DFT results

- CaFe6P4 (space group Amm2): DFT (r2SCAN) largest atomic magnetic moment 2.62 μB, net magnetization 0.49 T, absolute value of the spin polarization at EF 37 %, FM stabilisation energy against the most favourable competing order -71 meV per magnetic atom